r2SCAN run on Bi6VO12 [#148] finished: shear modulus μ = 25.7 GPa, E = 70.1 GPa, lateral contraction ratio ν = 0.36, calculated density = 8.90 g/cm^3, hydrostatic bulk modulus = 85.4 GPa, universal anisotropy = 4.1
r2SCAN+rVV10 run on LiAg2NbSe4 [P-42m] finished: shear modulus μ = 8.1 GPa, E = 21.3 GPa, lateral contraction ratio ν = 0.31, calculated density = 4.57 g/cm^3, hydrostatic bulk modulus = 17.8 GPa, universal anisotropy = 3.9